{"compound": "Ac2Hg5", "space_group": "Ibam", "method": "r2SCAN", "hyperbolic bandwidth [eV]": 0.00, "chroma": 6, "CIE 1976 lightness (L*)": 81, "CIELAB a*": 3, "CIELAB b*": 5, "minimum plasma frequency over polarization directions [eV]": 2.97}
{"compound": "Co2Hf3Si3", "space_group": "Cmcm", "method": "r2SCAN", "hyperbolic bandwidth [eV]": 0.00, "chroma": 3, "CIE 1976 lightness (L*)": 74.2, "CIELAB a*": 1, "CIELAB b*": 3, "minimum plasma frequency over polarization directions [eV]": 2.19}
{"compound": "Cu3Sn", "space_group": "P63/mmc", "method": "r2SCAN", "hyperbolic bandwidth [eV]": 0.00, "chroma": 3, "CIE 1976 lightness (L*)": 83.5, "CIELAB a*": -3, "CIELAB b*": 1, "minimum plasma frequency over polarization directions [eV]": 7.36}
{"compound": "Ba4O40Ta25", "space_group": "P2/m", "method": "r2SCAN", "hyperbolic bandwidth [eV]": 0.00, "chroma": 2, "CIE 1976 lightness (L*)": 64, "CIELAB a*": -2, "CIELAB b*": 0.0, "minimum plasma frequency over polarization directions [eV]": 1.48}
{"compound": "Co5Fe4", "space_group": "I4/mmm", "method": "r2SCAN", "hyperbolic bandwidth [eV]": 0.00, "chroma": 3, "CIE 1976 lightness (L*)": 76, "CIELAB a*": 2, "CIELAB b*": 1, "minimum plasma frequency over polarization directions [eV]": 6.85}
{"compound": "Zr4Zn2N", "space_group": "Fd-3m", "method": "r2SCAN", "hyperbolic bandwidth [eV]": 0.00, "chroma": 2, "CIE 1976 lightness (L*)": 77.2, "CIELAB a*": 1, "CIELAB b*": -1, "minimum plasma frequency over polarization directions [eV]": 1.69}
{"compound": "BaSn2Bi", "space_group": "Cm", "method": "r²SCAN+rVV10", "hyperbolic bandwidth [eV]": 0.00, "chroma": 2, "CIE 1976 lightness (L*)": 82.5, "CIELAB a*": 0.00, "CIELAB b*": 2, "minimum plasma frequency over polarization directions [eV]": 2.43}
{"compound": "OSc4", "space_group": "I41/amd", "method": "r²SCAN+rVV10", "hyperbolic bandwidth [eV]": 0.00, "chroma": 6, "CIE 1976 lightness (L*)": 75, "CIELAB a*": 1, "CIELAB b*": 6, "minimum plasma frequency over polarization directions [eV]": 1.62}
{"compound": "BiPdS", "space_group": "P213", "method": "r2SCAN", "hyperbolic bandwidth [eV]": 0.00, "chroma": 4, "CIE 1976 lightness (L*)": 74.4, "CIELAB a*": 0.00, "CIELAB b*": 4, "minimum plasma frequency over polarization directions [eV]": 2.46}
{"compound": "As2Se", "space_group": "P-3m1", "method": "r²SCAN+D4", "hyperbolic bandwidth [eV]": 0.00, "chroma": 4, "CIE 1976 lightness (L*)": 80, "CIELAB a*": 0.00, "CIELAB b*": -4, "total solar absorptance of a smooth, flat surface [%]": 46}
{"compound": "CaCu5-type YCu5", "space_group": "P6/mmm", "method": "r2SCAN", "hyperbolic bandwidth [eV]": 0.00, "chroma": 10, "CIE 1976 lightness (L*)": 83, "CIELAB a*": 1, "CIELAB b*": 10, "minimum plasma frequency over polarization directions [eV]": 4.91}
{"compound": "Li2MgIn", "space_group": "Fm-3m", "method": "r2SCAN", "hyperbolic bandwidth [eV]": 0.00, "chroma": 11, "CIE 1976 lightness (L*)": 86, "CIELAB a*": -9, "CIELAB b*": -6, "minimum plasma frequency over polarization directions [eV]": 6.72}
{"compound": "Cr2La3N6", "space_group": "I4/mmm", "method": "r2SCAN", "hyperbolic bandwidth [eV]": 0.00, "chroma": 2, "CIE 1976 lightness (L*)": 61.8, "CIELAB a*": 0.00, "CIELAB b*": -2, "minimum plasma frequency over polarization directions [eV]": 0.25}
{"compound": "V7W", "space_group": "R-3m", "method": "r2SCAN", "hyperbolic bandwidth [eV]": 0.00, "chroma": 2, "CIE 1976 lightness (L*)": 78, "CIELAB a*": -1, "CIELAB b*": 1, "minimum plasma frequency over polarization directions [eV]": 4.08}